First-principles data

PBE+D3(BJ) run on VPtTe4 [P2/m], +2.25% shear strain between [100] and [010] finished: electronic DOS in a window of about ±0.2 eV centered on the Fermi energy = 0.586 states/eV per atom, spin polarization around the Fermi energy = 45.48 %, maximum spin magnetic moment on a single atom = 1.612 μ_B, strain energy = 1.149 meV/atom, tangential stress = 0.681 GPa